* wurtzite zinc oxide [P6_3mc], complex of an Ag-on-Zn substitution and a Mg-on-Zn substitution, charge +1, spin 1, about C1 symmetry, nucleus: Zn with 4 O at 1.95 to 2.03 Å, 3.31 Å from the atom with the most spin: PBEsol on HSE06 geometries (remark: the isotropic part lacks core polarization) isotropic ⁶⁷Zn hyperfine coupling a -3.91 MHz, axial ⁶⁷Zn hyperfine coupling b (A∥ = a + 2b) -0.57 MHz